With G0W0 from r²SCAN (with r²SCAN's spin-orbit coupling added), we obtain for ordered Hg0.5Cd0.5Te0.5S0.5 [Pmc2_1, orthorhombic] a calculated lowest direct energy gap at the G0W0 level including spin–orbit interaction of 0.57 eV and a calculated G₀W₀+SOC gap difference Eg(direct) − Eg(fundamental) of 0.00 eV.
Calculations on CsUVO6 [P2_1/c, monoclinic] with r²SCAN+rVV10 yield a heat of formation of -3.0 eV/atom.
With r²SCAN+rVV10, we obtain for LiMnI3 [R-3, rhombohedral] a magnetic moment of 0.0 μB/atom.
With r²SCAN+rVV10, we obtain for AgZn2BO4 [I-42m, tetragonal] a V/N of 10 Å³/atom.
With r2SCAN, we obtain for Ca3Ni3Cu [Cmcm, orthorhombic] a magnetic moment of 0.0 μB/atom.
Calculations on Tl16Hg7WTe16 [Cm, monoclinic] with r²SCAN+rVV10 yield a magnetic moment of 0.0 μB/atom.
With r²SCANh, we obtain for Mg14FeSnSi8O32 [P-1, triclinic] (remark: the magnetic order is undecided) a highest magnetic moment on any atom of 3.49 Bohr magnetons and a μ0M of 0.08 T.
Calculations on BaCoTeO6 [P312, trigonal] with r²SCAN+U yield a V/N of 14 Å³/atom.
Calculations on FeAlTiO5 [C2/m, monoclinic] with r²SCAN+U yield a calculated minimum direct band gap of 2.65 eV.
With r²SCAN+rVV10, we obtain for BaLaBi2S6 [P2_1/c, monoclinic] a D_calc of 5.76 g/cm^3, an energy above the lowest-energy combination of other phases of -8 meV per atom and a crystal binding energy relative to isolated atoms of 4.42 eV/atom.
With r²SCAN0, we obtain for Rb16PbHg7F32 [P4/mmm, tetragonal] a magnetic moment of 0.0 μB/atom.
Calculations on scheelite-type YVO4 [I41/a] with HSE06 yield a calculated band gap of 4.4 eV. In the lab, YVO4 (I41/amd) shows an optical gap of 4.0 eV (absorption edge, approximate).